DFT results

At the MGGAC level, Cu₈AgAu [No. 10] shows an electronic DOS in a window of about ±0.2 eV centered on the Fermi energy of 0.272 states/eV per atom.

According to DFT-LDA, 1T-niobium disulphide (at 2 GPa) has an electronic DOS in a window of about ±0.2 eV centered on the Fermi energy of 0.498 states/eV per atom and a ⟨vF⟩ of 5.282 10⁵ m/s.

At the DFT-LDA level, Ru [Fm-3m] (-1% biaxial strain in the (111) plane) shows an electronic DOS in a window of about ±0.2 eV centered on the Fermi energy of 1.004 states/eV per atom, a ⟨vF⟩ of 7.212 10⁵ m/s, a strain energy per atom of 6.861 meV atom⁻¹ and a mean biaxial stress (tension positive) of -8.314 GPa.

At the rMS-RPBEl level, Mn₃Co [No. 194] shows an electronic DOS in a window of about ±0.2 eV centered on the Fermi energy of 1.124 states/eV per atom.

According to DFT-LDA, YInI [No. 164] has an electronic DOS in a window of about ±0.2 eV centered on the Fermi energy of 0.155 states/eV per atom.

At the AM05 level, Pd₇PbSb₂ [No. 69] (on the lattice of Pd7PbAs2) (remark: doubtful) shows an electronic DOS in a window of about ±0.2 eV centered on the Fermi energy of 0.419 states/eV per atom.

At the MS-B86bl level, CrRh₅ [No. 123] (+2.4% uniaxial strain along [100], other dimensions held) shows an electronic DOS in a window of about ±0.2 eV centered on the Fermi energy of 1.099 states/eV per atom, a strain energy per atom of 12.15 meV atom⁻¹ and a uniaxial stress (+ tensile, − compressive) of 12.17 GPa.

According to GGA-PBEsol, LiIr₂AgO₆ [No. 146] (+2% uniaxial strain along [11-20]) has an electronic DOS in a window of about ±0.2 eV centered on the Fermi energy of 0.640 states/eV per atom, a strain energy per atom of 2.025 meV atom⁻¹ and a uniaxial stress (+ tensile, − compressive) of 3.176 GPa.

According to r²SCAN, ThFe₂Si₂ [No. 139] (-3.6% uniaxial strain along [100], other dimensions held) has an electronic DOS in a window of about ±0.2 eV centered on the Fermi energy of 0.597 states/eV per atom, a strain energy per atom of 18.83 meV atom⁻¹ and a uniaxial stress (+ tensile, − compressive) of -10.93 GPa.

At the GGA-PBEsol level, Sc₂Ir₃Pb₂ [No. 160] shows an electronic DOS in a window of about ±0.2 eV centered on the Fermi energy of 0.356 states/eV per atom.

According to r2SCAN+rVV10, Cu₆GaSb [No. 25] (+6.75% shear strain between [001] and [100]) has an electronic DOS in a window of about ±0.2 eV centered on the Fermi energy of 0.259 states/eV per atom.

At the MN12-L level, Sb₄SeTe₅ [No. 44] shows an electronic DOS in a window of about ±0.2 eV centered on the Fermi energy of 0.636 states/eV per atom.